When a freestanding (101)-oriented rutile GeO<sub>2</sub> (P42/mnm) film 6 cation layers thick (2×1 cell, 1 × (O → 2 F) on each face, 46 Å² cell) is calculated with r2SCAN+rVV10 (remark: not checked against measurements), the avg. cation Bader charge, cation layer no. 1 from surface, avg. of both faces is 2.51 e, the avg. cation Bader charge, cation layer no. 2 from surface, avg. of both faces is 2.59 e and the avg. cation Bader charge, cation layer no. 3 from surface, avg. of both faces is 2.59 e.
We ran r2SCAN+rVV10 on a free-standing (100) AlN slab (bct, P42/mnm) comprising 6 cation layers (5.3 × 5.3 × 3.1 Å cell setting, 2×1 lateral supercell, uptake of 2 HF per 33 Å² of each surface) (remark: not checked against measurements) and found that its avg. cation Bader charge, cation layer no. 1 from surface, avg. of both faces is 2.43 e, its avg. cation Bader charge, cation layer no. 2 from surface, avg. of both faces is 2.42 e and its avg. cation Bader charge, cation layer no. 3 from surface, avg. of both faces is 2.42 e.